First-principles data

Crystal & Case & Theory & Remark & Result \\
\hline
gaseous TiMeF2⁺ & singlet, cation of: difluoro(methyl)titanium & ωB97X-D3(BJ) & - & Ti partial atomic charge (Hirshfeld) 1.12 e; Hirshfeld charge of the methyl ligand 0.15 e; per-atom F Hirshfeld charge -0.13 e \\
gaseous TiCp2Cl2 & name: dichlorobis(cyclopentadienyl)titanium & ωB97X-D3(BJ) & - & Ti partial atomic charge (Hirshfeld) 0.31 e; Hirshfeld partial charge on each cyclopentadienyl group 0.09 e; per-atom Cl Hirshfeld charge -0.25 e \\
gaseous TiH3(SH)⁻ & doublet, anion of: trihydrido(sulfanyl)titanium & ωB97X-D3(BJ) & - & Ti partial atomic charge (Hirshfeld) 0.09 e; q$_{Hirshfeld}$ of each terminal H on the central Ti -0.25 e; Hirshfeld partial charge of the hydrosulfido ligand -0.35 e; Hirshfeld spin population on the Ti atom 0.96; Hirshfeld N$_{α}$ − N$_{β}$ for each terminal H on the central Ti 0; Hirshfeld spin population on the sulfanyl ligand 0.03 \\
gaseous Ti(NCO)4⁺ & doublet, cation of: tetrakis(isocyanato)titanium & ωB97X-D3(BJ) & - & Ti partial atomic charge (Hirshfeld) 0.78 e; least positive Hirshfeld charge on one isocyanato ligand -0.05 e; most positive Hirshfeld charge on one isocyanato ligand 0.35 e; Hirshfeld spin population on the Ti atom -0.03; lowest Hirshfeld spin population on one isocyanato ligand 0.01; highest Hirshfeld spin population on one isocyanato ligand 0.91 \\
gaseous TiCpMe⁻ & quartet, anion of: (cyclopentadienyl)(methyl)titanium & ωB97X-D3(BJ) & a ground state's spin is unsure; more diffuse functions might bind the anion more & Ti partial atomic charge (Hirshfeld) 0.01 e; Hirshfeld (stockholder) charge of coordinated cyclopentadienyl -0.56 e; Hirshfeld charge of the methyl ligand -0.44 e; Hirshfeld spin population on the Ti atom 2.43; Hirshfeld spin population ρ$_{s}$(Cp) 0.50; Hirshfeld spin population on the methyl ligand 0.07 \\
gaseous Ti(SH)2⁺ & doublet, cation of: bis(sulfanyl)titanium & ωB97X-D3(BJ) & - & Ti partial atomic charge (Hirshfeld) 0.86 e; Hirshfeld fragment charge per hydrosulfido ligand 0.08 e; Hirshfeld spin population on the Ti atom 1.06; Hirshfeld spin population on each sulfanyl ligand -0.03 \\
gaseous Ti(SH)⁻ & triplet, anion of: (sulfanyl)titanium & ωB97X-D3(BJ) & - & Ti partial atomic charge (Hirshfeld) -0.56 e; Hirshfeld partial charge of the hydrosulfido ligand -0.43 e; Hirshfeld spin population on the Ti atom 1.96; Hirshfeld spin population on the sulfanyl ligand 0.04 \\
gaseous Ti(C5Me5)(OMe)2⁺ & singlet, cation of: dimethoxo(pentamethylcyclopentadienyl)titanium & ωB97X-D3(BJ) & - & Ti partial atomic charge (Hirshfeld) 0.67 e; Hirshfeld charge on the pentamethylcyclopentadienyl ligand 0.45 e; Hirshfeld charge on each methoxy ligand -0.06 e \\
gaseous TiF(OH)3⁺ & doublet, cation of: fluorotrihydroxotitanium & ωB97X-D3(BJ) & - & Ti partial atomic charge (Hirshfeld) 0.88 e; F partial atomic charge (Hirshfeld) -0.18 e; q$_{min}$ (Hirshfeld, one OH ligand) -0.02 e; highest net Hirshfeld charge of any hydroxido ligand 0.34 e; Hirshfeld spin population on the Ti atom 0.00; Hirshfeld spin population on the F atom 0.00 \\
gaseous TiEtCl⁻ & quartet, rearranged, anion of: chloro(ethyl)titanium & ωB97X-D3(BJ) & a ground state's spin is unsure & Ti partial atomic charge (Hirshfeld) -0.13 e; Cl partial atomic charge (Hirshfeld) -0.44 e; Hirshfeld spin population on the Ti atom 2.85; Hirshfeld spin population on the Cl atom 0.05 \\
gaseous Ti(NEtMe)3⁻ & triplet, anion of: tris(ethylmethylamido)titanium & ωB97X-D3(BJ) & - & Ti partial atomic charge (Hirshfeld) 0.21 e; Hirshfeld charge on each ethylmethylamido ligand -0.40 e; Hirshfeld spin population on the Ti atom 1.74; Hirshfeld spin population on each ethylmethylamido ligand 0.09 \\
gaseous TiCl3(NEt2)⁻ & doublet, anion of: trichloro(diethylamido)titanium & ωB97X-D3(BJ) & - & Ti partial atomic charge (Hirshfeld) 0.30 e; per-atom Cl Hirshfeld charge -0.34 e; Hirshfeld charge on the NEt2 ligand -0.27 e; Hirshfeld spin population on the Ti atom 0.90; Hirshfeld spin density on each chlorine atom 0.03; Hirshfeld spin population of the diethylamido group 0.02 \\
gaseous TiOI & name: iodooxotitanium & ωB97X-D3(BJ) & - & Ti partial atomic charge (Hirshfeld) 0.69 e; O partial atomic charge (Hirshfeld) -0.44 e; I partial atomic charge (Hirshfeld) -0.25 e; Hirshfeld spin population on the Ti atom 1.04; Hirshfeld spin population on the O atom -0.06; Hirshfeld spin population on the I atom 0.01 \\
gaseous Ti(OMe)⁺ & triplet, cation of: methoxotitanium & ωB97X-D3(BJ) & - & Ti partial atomic charge (Hirshfeld) 1.02 e; q$_{Hirshfeld}$(OMe) -0.02 e; Hirshfeld spin population on the Ti atom 2.00; Hirshfeld spin density on the methoxy group 0.00 \\
gaseous TiCpF3⁻ & doublet, anion of: (cyclopentadienyl)trifluorotitanium & ωB97X-D3(BJ) & - & Ti partial atomic charge (Hirshfeld) 0.39 e; Hirshfeld (stockholder) charge of coordinated cyclopentadienyl -0.32 e; minimum Hirshfeld atomic charge q(F) -0.38 e; most positive F net atomic charge by Hirshfeld partitioning -0.34 e; Hirshfeld spin population on the Ti atom 0.87; Hirshfeld spin population ρ$_{s}$(Cp) 0.05 \\
gaseous Ti(MeCp)Br3⁺ & doublet, cation of: tribromo(methylcyclopentadienyl)titanium & ωB97X-D3(BJ) & - & Ti partial atomic charge (Hirshfeld) 0.30 e; q$_{Hirshfeld}$(MeCp) 0.70 e; minimum Hirshfeld atomic charge q(Br) -0.02 e; most positive Br net atomic charge by Hirshfeld partitioning 0.05 e; Hirshfeld spin population on the Ti atom 0.04; Hirshfeld-partitioned spin population of the methylcyclopentadienide ligand 0.71 \\